Compound & Symmetry & System & Theory & Calculated energy band gap [eV] & measured \\
\hline
WMoSe$_{4}$ & - & two-dimensional crystal & DFT-r2SCAN & 1.56 & - \\
CeSrO$_{3}$ & P3m1 & (0001) in-plane biaxial strain of +0.8% & B3LYP & 3.65 & - \\
PtMoSe$_{4}$ & P-6m2 & - & GFN1-xTB (tight binding) & 0.00 & - \\
Hf2S & P63/mmc & +0.5% biaxial strain in the (11-20) plane & DFT-PBE & 0.00 & - \\
GaAl3Sb4 & P-4m2 & at 2 GPa & HSE06@PBE & 1.54 & - \\
Ta2O5 & Pmm2 & -0.5% uniaxial strain along [100] & DFT-PBE & 2.01 & unstrained Ta2O5 (phase not stated): band gap = 3.9 eV \\
RuCo$_{3}$Si$_{8}$ & Cmmm & - & DFT-PBE & 0.00 & - \\
PtSn$_{2}$S$_{5}$Se & Cm & (100) in-plane biaxial strain of +2% & HSE06@PBE & 1.49 & - \\
VPdSi$_{2}$ & Pmc2$_{1}$ & - & DFT-PBEsol & 0.00 & - \\
Ca$_{2}$Si$_{3}$C & R32 & - & DFT (LDA) & 0.00 & - \\
SnSiO$_{4}$ & Cmmm & - & GW (G0W0 from LDA) & 4.63 & - \\
SiGe$_{3}$O$_{8}$ & P3m1 & - & HSE06@PBE & 4.76 & - \\
Ti$_{3}$SnO$_{8}$ & P3m1 & - & DFT-PBE & 3.47 & - \\
rhombohedral BaTiO3 & R3m & - & DFT-PBEsol & 2.57 & BaTiO3 (P4mm): band gap = 3.2 eV (undoped) \\
ZrHf$_{2}$Sr$_{3}$O$_{9}$ & P4/mmm & - & WC & 3.41 & - \\
SnGeO$_{4}$ & P2$_{1}$/c & - & HSEsol & 2.37 & - \\